Calculated properties

When a sheet of NaH3O2 in Pbca (2 layers) is calculated with optB88-vdW, the average electron effective mass is 0.55 mₑ.
When a neutral Ag-on-Mg antisite in Mg2Sc3Ag3 in P-1 (32-atom cell, from the pure elements) is calculated with PET-OMat-S (machine-learned potential), the E_f is -0.26 eV.
When Pd17PtTe12 in #38 is calculated with r2SCAN, the D(E) averaged from about 0.4 eV below to about 0.4 eV above EF is 0.527 states/eV per atom.
We ran PBEsol on NbVMn2 in P4/mmm and found that its stiffness matrix element C33 is 459.4 GPa, its stiffness matrix element C44 is 71.95 GPa, its VRH Poisson's ratio is 0.323, its longitudinal wave velocity of the polycrystalline aggregate is 6.755 km/s, its S-wave velocity of the polycrystalline material is 3.451 km/s and its Debye characteristic temperature from elastic data is 493.8 K.
We ran HSE06 on a neutral Pt vacancy in Fr2PtTe2 in Immm (35-atom cell) and found that its computed energy of the lowest unoccupied state relative to the highest occupied state is 0.763 eV, its net spin magnetization integrated over the cell is 2 Bohr magnetons and its largest local spin magnetic moment μ_spin is 0.247 Bohr magnetons.
We ran r²SCAN+D3(BJ) on ordered Mg0.5Zn0.5Se0.75Te0.25 in #8 and found that its average electron effective mass is 0.18 mₑ.
We ran DD-RSH-CAM on germanium at the tin position (GeSn) (site 2 of 2) in Sn2PtS3Se3 in #156 (1/8 substitution) and found that its computed widest gap in the density of states around EF is 0.640 eV and its computed energy of the lowest unoccupied state relative to the highest occupied state is 0.640 eV.
When molybdenum at the scandium position (MoSc) (site 1 of 3) in Sc5HfN6 in #12 (1/15 substitution) is calculated with r²SCAN+SOC, the D(E) averaged from about 0.4 eV below to about 0.4 eV above EF is 0.153 states/eV per atom.
We ran HSE06 on oxygen at the carbon position (OC) in Nb3Al2C in #213 (1/4 substitution) and found that its computed energy of the lowest unoccupied state relative to the highest occupied state is 0.000 eV.
We ran PBEsol on iron at the tantalum position (FeTa) in M-type LuTaO4 (1/4 substitution) and found that its net spin magnetization integrated over the cell is 3 Bohr magnetons and its largest local spin magnetic moment μ_spin is 2.169 Bohr magnetons.
When a (010)-oriented surface of YNbIr2Sb2 in #31 (slab thickness = 9.0 Å) is calculated with revTPSS, the electron affinity χ is 3.32 eV.
We ran r2SCAN on a (010)-oriented surface of BaWN3 in #12 (slab thickness = 7.7 Å) and found that its ionization energy is 2.92 eV.
When a neutral nickel vacancy (VNi) (site 3 of 4) in Y3Ni8Ag in #8 (36-atom supercell) is calculated with BEEF-vdW, the D(E) averaged from about 0.4 eV below to about 0.4 eV above EF is 0.841 states/eV per atom.
When La2NiGaSi2 in Imm2 is calculated with PBEsol, the Debye characteristic temperature from elastic data is 327.8 K.
We ran PBEsol+DMFT on manganese at the titanium position (MnTi) (site 1 of 4) in ordered Hf0.5Ti0.5C in #160 (25% Mn-doped) and found that its largest paramagnetic-state d-shell local moment at long times is 2.222 Bohr magnetons and its maximum short-time (τ = 0) d-shell moment is 2.691 Bohr magnetons.
When a (010)-oriented surface of Ga2Ge2O7 in #14 (slab thickness = 9.7 Å) is calculated with r2SCAN, the electron affinity χ is 5.49 eV.
When InSnVBr6 in #149 is calculated with HSE06, the computed widest gap in the density of states around EF is 2.165 eV and the largest local spin magnetic moment μ_spin is 2.564 Bohr magnetons.
We ran HISS+SOC on the (110) surface of Rb2Pt3S4 in Fmmm (11.0 Å film) and found that its E_vac − EF is 4.27 eV.
We ran r2SCAN on Zr substituting for Sc in Sc2Ru3Ni in R-3m (1 in 8) and found that its substitutional energy is 0.11 eV.
When phosphorus at the arsenic position (PAs) (3-fold site) in Te3As4 in #166 (1/16 substitution) is calculated with SOGGA (remark: doubtful), the D(E) averaged from about 0.4 eV below to about 0.4 eV above EF is 0.232 states/eV per atom.
When Cs2InBr2Cl3 in #42 is calculated with r2SCAN, the Debye characteristic temperature from elastic data is 111.3 K.
When B5N2P2As in #119 is calculated with r2SCAN, the E_f is -0.17 eV/atom.
We ran r2SCAN on Au3Ag in #139 and found that its D(E) averaged from about 0.2 eV below to about 0.2 eV above EF is 0.262 states/eV per atom and its ⟨vF⟩ is 12.86 10⁵ m/s.
We ran PBEsol on a neutral Sn-on-Ge antisite in SnGe4SiN8 in F-43m (28-atom cell, from the pure elements) and found that its E_f is 1.10 eV.